DFT results

RbTlO2 (R-3m)
functional: r²SCAN
calculated minimum vertical band gap in the presence of SOC: 1.36 eV

triclinic ordered Ga1.5Al0.5O3 (No. 2)
functional: r²SCAN
explicit (electron-phonon) part of the temperature derivative of the energy gap at 300 K: -0.62 meV/K
zero-point vibrational correction to the bandgap without lattice expansion: -517 meV
electron-phonon renormalization of the band gap at 300 K (fixed lattice): -611 meV

MoSeS (P-6m2)
functional: HSE06 + SOC
undoped electrical conductivity over relaxation time at 600 K: 0.00087 ×10¹⁸ per Ω m s
undoped electrical conductivity over relaxation time at 900 K: 0.031 ×10¹⁸ per Ω m s

CuMgCr4Se8 (F-43m), at 300 K
functional: r²SCAN
remark: metallic, and in good metals electrons carry most of the heat; the lattice part leaves out scattering by electrons, so may be too high
lattice heat conductivity: 7.8 W/m-K
isotope-pure lattice thermal conductivity (LTC): 7.9 W/m-K
κ_lat (grain size 100 nm): 3.8 W/m-K
thermal diffusivity due to phonons: 4.2 mm²/s
CV/V: 1.84 MJ/(m³ K)
specific-heat-weighted anharmonic phonon linewidth in percent of frequency: 0.85

tetragonal Zn2GaPN4 (No. 82)
functional: r²SCAN
NLO coefficient d_powder: 4.13 pm/V
largest second-harmonic generation d coefficient for all-parallel polarisations: 5.64 pm/V
Miller's rule coefficient Δ: 0.059 pm/V

orthorhombic La3InO6 (No. 36)
functional: r²SCAN
average phonon frequency of the La atoms: 139 cm-1
average phonon frequency of the In atoms: 164 cm-1
average phonon frequency of the O atoms: 355 cm-1

rock salt CrN
functional: r²SCAN
average phonon frequency of the Cr atoms: 279 cm-1
average phonon frequency of the N atoms: 530 cm-1

LiBaAgGeS4 (I-4), at 300 K
functional: r²SCAN
lattice thermal conductivity along the a axis within a single 100 nm grain: 0.85 W/m-K
intragrain lattice thermal conductivity along b for a grain size of 100 nm: 0.85 W/m-K
κL ∥ c (within one 100 nm grain): 0.71 W/m-K